Simulation summary

We ran HSE06 ΔSCF on r2SCAN+rVV10 geometries on a surface Zr atom (bonded to 6 O, and to O of the adsorbate; 1.6 Å below the adsorbate-free surface's top heavy atom) beside adsorbed atomic O on hydroxylated monoclinic ZrO2(-111) surface (4.5 bridging OH/nm²) (coverage 0.75 × 10¹⁴ cm⁻²) (remark: its lab check passed, but had no case like this; a bond of the surface opens; less sure for a transition metal in a compound) and found that its EB(Zr 3d5/2) − EB(substrate Zr 3d5/2) is -0.04 eV.